Computed values

Ba8SrGa2 [C2/m]; DFT-r2SCAN; V_zz at the Sr nucleus 2.30 ×10²¹ V/m²; EFG asymmetry parameter η at the Sr site 0.93; abs(C_Q) for Sr 17.0 MHz; highest nuclear quadrupole resonance frequency of strontium 2.62 MHz; V_zz at the Ga nucleus 4.60 ×10²¹ V/m²; EFG asymmetry parameter η at the Ga site 0.91
Ca2Ir3PtSn4 [P-4m2]; DFT-r2SCAN; V_zz at the Ca nucleus 1.43 ×10²¹ V/m²; EFG asymmetry parameter η at the Ca site 0.15; abs(C_Q) for Ca 1.41 MHz; highest nuclear quadrupole resonance frequency of calcium 0.302 MHz
Ca3Cu2Al7 [R-3m]; DFT-r2SCAN; V_zz at the Cu nucleus -0.95 ×10²¹ V/m²; EFG asymmetry parameter η at the Cu site 0.00; abs(C_Q) for Cu 5.08 MHz; highest nuclear quadrupole resonance frequency of copper 2.54 MHz
C4H12N2O10P2V2 [P2_1/c]; r²SCAN+U+rVV10; V_zz at the N nucleus -2.41 ×10²¹ V/m²; EFG asymmetry parameter η at the N site 0.57; abs(C_Q) for N 1.19 MHz; highest nuclear quadrupole resonance frequency of nitrogen 1.06 MHz; V_zz at the V nucleus 6.25 ×10²¹ V/m²; EFG asymmetry parameter η at the V site 0.52
Zr4InC2As [P-6m2]; DFT-r2SCAN; V_zz at the In nucleus -26.9 ×10²¹ V/m²; EFG asymmetry parameter η at the In site 0.00; abs(C_Q) for In 503 MHz; highest nuclear quadrupole resonance frequency of indium 83.8 MHz; V_zz at the C nucleus 0.17 ×10²¹ V/m²; EFG asymmetry parameter η at the C site 0.00
NiMn5(PO4)6 [R3]; r²SCAN+U; V_zz at the Ni nucleus 0.59 ×10²¹ V/m²; EFG asymmetry parameter η at the Ni site 0.00; abs(C_Q) for Ni 2.30 MHz; highest nuclear quadrupole resonance frequency of nickel 1.15 MHz
AlPSe4 [P-42c]; r²SCAN+rVV10; V_zz at the Al nucleus -0.92 ×10²¹ V/m²; EFG asymmetry parameter η at the Al site 0.05; abs(C_Q) for Al 3.25 MHz; highest nuclear quadrupole resonance frequency of aluminum 0.975 MHz; V_zz at the P nucleus 0.47 ×10²¹ V/m²; EFG asymmetry parameter η at the P site 0.73
CaCu4Si2 [Cmmm]; DFT-r2SCAN; V_zz at the Ca nucleus 0.26 ×10²¹ V/m²; EFG asymmetry parameter η at the Ca site 0.66; abs(C_Q) for Ca 0.253 MHz; highest nuclear quadrupole resonance frequency of calcium 0.052 MHz; V_zz at the Si nucleus 2.64 ×10²¹ V/m²; EFG asymmetry parameter η at the Si site 0.02